Calculated properties

Rh (rhodium metal) [Fm-3m], unsupported (110) film with a thickness of 0.67 nm, made, number of atomic layers: 5, T: 300 K, transport axis: [001] / PBEsol on rescaled r2SCAN geometries (remark: not checked against measurements; functionals differ widely on its moments) / ballistic conductance per width (Fermi level shifted by -0.2 eV) 12.9 G₀/nm / ballistic conductance per width (Fermi level shifted by -0.1 eV) 14.3 G₀/nm / ballistic conductance per width (Fermi level shifted by +0.1 eV) 13.5 G₀/nm / ballistic conductance per width (Fermi level shifted by +0.2 eV) 15.1 G₀/nm
cubic yttria [Ia-3], point defect Na_i, using elemental reference phases for the atomic chemical potentials / r2SCAN with HSE06 band edges (remark: a lower state may be missing; not checked against measurements) / formation energy with Fermi level in mid gap 0.55 eV / most stable charge with Fermi level in mid gap 1 e